Simulation summary

## Ba4Ni2Ga2O9 (space group Fmmm)
r²SCAN results
maximum spin magnetic moment on a single atom: 1.280 Bohr magnetons

## MgCoO2 (space group P21/m)
PBE+U results
maximum spin magnetic moment on a single atom: 2.730 Bohr magnetons

## VO (space group R-3m), +1% uniaxial strain parallel to [0001]
PBEsol+U results
maximum spin magnetic moment on a single atom: 2.539 Bohr magnetons

## ilmenite-type MnNiO3 (space group R-3), +3% uniaxial strain parallel to [1-100]
PW91 results
remark: not the ground state
maximum spin magnetic moment on a single atom: 2.921 Bohr magnetons
measured: unstrained MnNiO3 (R-3): ordered moment 2.2 μB (for Mn, neutron diffraction)